First-principles data

Compound	System	Method	Remark	Transition level above valence band of amorphous Al2O3 (+3/+1) [eV]
O vacancy with added H near the amorphous Al2O3/amorphous SiO2 interface	1.7 Å into the a-SiO2 from interface 1	hybrid DFT (HSE06)	one site in one model; the passivant doesn't stay bonded at the defect; this method missed its lab check	1.85